DFT results

We ran DFT (r2SCAN) on Ge2SiC2 (C2/m, no. 12) and found that its atomic volume is 13.7 Å^3/atom.
When CeCoNiAs2 (P4/nmm) is calculated with SOGGA, the electronic DOS in a window of about ±0.2 eV centered on the Fermi energy is 0.805 states/eV per atom.
When PtRuF6 (P312) is calculated with DFT (r2SCAN), the total magnetic moment per atom is 0.00 Bohr magnetons per atom.
When Sr2SnO4 (distrontium stannate) (P4_2/ncm, no. 138) (+1% uniaxial strain along [001], other dimensions held) is calculated with rigid-ion Morse (force field) (remark: doubtful), the strain-induced change in total energy is 0.898 meV/atom and the σ (uniaxial, tension positive) is 1.891 GPa.